An O atom (bonded to 2 Ga at 1.84 to 1.85 Å and 1 In at 2.37 Å; 1.9 Å from the defect's centre; 3.8 Å into the amorphous InGaZnO4 from the interface) at a Ga vacancy with added H (charge 0; 2.8 Å into the amorphous InGaZnO4 from the interface) in a stack of a-SiO2 on a-InGaZnO4 was studied in HSE06 ΔSCF (remark: atoms' shifts narrowly missed their lab check; one small model of the interface; includes a wider rearrangement of the stack), where its O 1s core-level shift (CLS) referenced to the same atom in the defect-free cell equals -0.91 eV.